First-principles data

At the ωB97X-D3(BJ) level, the gas-phase silylation MoCp(CO)2(NO) + SiH4 → Mo(SiH3)(CO)2(NO) + CpH shows a S(TS) − S(separated reactants) at 298 K and 1 bar on the singlet spin surface of -157.7 J/(mol K) and a vibrational zero-point component of Δ‡H on the singlet PES referenced to the separated reactants of 4.0 kJ/mol. At the rev-vdW-DF2 level, the band of the bend of OH bonded to two Hf (the 4th highest in wavenumber of 5 such; 2 modes per cell) on amorphous HfO2 with 6.7 OH per nm² (1.2 nm² cell) (remark: such values missed their lab check in r2SCAN+rVV10; one small patch, and a learned potential made the glass) shows a harmonic vibrational frequency (intensity-weighted average) of 729 cm^-1. According to HSE06 on r²SCAN geometries, an added Ru atom in a-Ga2O3 (in charge state +3, E_F = (E_VBM + E_CBM)/2, averaged over the most favourable site per cell) (remark: not checked against measurements; a learned potential made the glass) has an incorporation energy relative to an isolated Ru atom of -6.27 eV. According to scalar-relativistic r²SCAN, an isolated pair of neutral P and Nb atoms (lowest electronic state found) has a HOMO eigenvalue at an interatomic distance of 1.1 Å of -2.94 eV, a HOMO eigenvalue at an interatomic distance of 1.2 Å of -3.61 eV, a HOMO eigenvalue at an interatomic distance of 1.3 Å of -3.56 eV, a HOMO eigenvalue at an interatomic distance of 1.4 Å of -3.97 eV, a HOMO eigenvalue at an interatomic distance of 1.5 Å of -3.97 eV and a HOMO eigenvalue at an interatomic distance of 1.6 Å of -4.23 eV. At the ωB97M-V//ωB97X-D3(BJ) level, the gas-phase dissociation Hf(OiPr)2 → Hf(OiPr) + OiPr (remark: not checked against measurements) shows a dissociation energy at 0 K of 5.22 eV. At the optB88-vdW//rev-vdW-DF2 level, the deposition of Mo(s) from MoCl5(g) and 5/2 HCOOH(g), releasing 5/2 CO2(g) and 5 HCl(g) (remark: this method missed its lab check, putting depositions too far uphill) shows an electronic contribution to the reaction energy of 0.94 eV, a Gibbs free energy of reaction at 200 °C and 1 bar partial pressure of each gas of -1.85 eV, a Gibbs free energy of reaction at 300 °C and 1 bar partial pressure of each gas of -2.33 eV and a Gibbs free energy of reaction at 400 °C and 1 bar partial pressure of each gas of -2.82 eV. According to rev-vdW-DF2 on r²SCAN+rVV10 geometries, the reaction P=O + H2O → P(OH)-OH of one molecule with one P=O bond in Si32P4O74 model of phosphosilicate glass with one phosphorus atom per eight silicon atoms (attack on P with 4 O ligands, at one double bond of length 1.45 Å selected for a low TS, its O attached to 1 P) (remark: the same calculation in r2SCAN+rVV10 missed its lab check on reaction energies; the glass is a bond-switching model) has an energy change on reaction, starting from the free gas and the gas-free glass (negative when favoured) of -0.05 eV. At the rev-vdW-DF2 level, RhCl(CO)2 adsorbed on Rh(111) precovered with 6.0 Cl per nm² (1.01 nm² cell) (remark: an adsorbed state may be short-lived) shows a net atoms-in-molecules (AIM) charge of the adsorbate of -0.33 e, a change in work function due to adsorption of 0.85 eV and a highest harmonic wavenumber of the adsorbate of 1843 cm^-1. According to PBEsol, an α-PbO2-type (TiO2)_8 cell with 4 Ti → Te (single SQS, relaxed to zero stress) (remark: the same calculation in r2SCAN+rVV10 missed its lab check; functionals give different forms of the rutile cell; functionals give different forms of the α-PbO2-type cell; these methods wrongly put other TiO2 phases below rutile; the α-PbO2-type cell's phonons weren't tested) has a total-energy difference (this phase minus rutile) of -101.6 meV per formula unit. At the harmonic transition-state theory on r²SCAN+rVV10//rev-vdW-DF2 level, CH2CHCHCH2(ads) → CH2CHCHCH(ads) + H(ads) on Si-terminated C54-phase TiSi2(111) (remark: the same calculation in rev-vdW-DF2 missed its lab check on barriers) shows a log₁₀ of the forward rate constant k_f (s⁻¹) at 200 °C of 2.4, a log₁₀ of the forward rate constant k_f (s⁻¹) at 300 °C of 4.2, a log₁₀ of the forward rate constant k_f (s⁻¹) at 400 °C of 5.5 and a log10 of the reaction probability per gas-surface collision at 300 °C of -2.4. At the transition-state theory on r²SCAN+rVV10 level, the reaction Si2H6(g) → Si2H5* + H* (dissociative adsorption) at the two atoms of one dimer (bare Si and bare Si) on clean 2×1-reconstructed Si(001) surface with one Sn atom at the nearest like surface site to which the reaction site is not bonded (2.36 nm² simulation cell) (remark: this method missed its lab check on barriers) shows a log10 k (s⁻¹) for barrier crossing from the adsorbed state, 800 °C of 10.6 and a log10 k (s⁻¹) for barrier crossing from the adsorbed state, 1000 °C of 10.8. According to r²SCAN+rVV10, HfCp2Cl2 adsorbed on hydroxylated α-Al2O3(0001), with 15.3 bridging OH per nm² (molecularly adsorbed at 0.73 per nm²) has a shortest H···Cl hydrogen-bond distance (surface O-H donor) of 2.40 Å, a largest change in Hf–C bond distance upon adsorption of -0.048 Å, a largest change in Hf–Cl bond distance upon adsorption of 0.035 Å and a largest change in C-C bond length on adsorption of 0.015 Å. According to DD-r²SCAN, W on Zr's site in monoclinic ZrO2 in P21/c (net spin 0 μB at charge +2 and 1 μB at charge +1) has a mass-weighted displacement ΔQ between charge states +2 and +1 of 1.42 amu^½ Å and a ΔR_max between charge states +2 and +1 of 0.13 Å. At the HSE06 level, a substitutional Pt impurity at the Mo site (PtMo) in molybdenite (MoS2) in P63/mmc shows a PL band width W(300 K) for electron capture by the 0 state of 0.22 eV. At the PBEsol on HSE06 geometries level, Ga on Zn's site next to a vacancy of Zn in InGaZnO4 in P2/m (Ga and Zn ordered in rows, charge 0, spin 1/2, about Cs symmetry, nucleus: In with 6 O at 2.14 to 2.22 Å, 3.98 Å from the atom with the most spin) (remark: this charge is never the stable one) shows a NQCC of ¹¹⁵In of 150 MHz and a ∫(ρ↑ − ρ↓) dV over the atom's Voronoi cell of 0.000 electrons. According to r²SCAN with semicore states, an O atom (bonded to 3 In at 2.10 to 2.13 Å) in amorphous In-Ga-Zn-O (In:Ga:Zn = 4:2:3) (pristine structure from quench run 1) (remark: such values missed their lab check; a learned potential made the glass) has a C_Q(¹⁷O) of 4.34 MHz.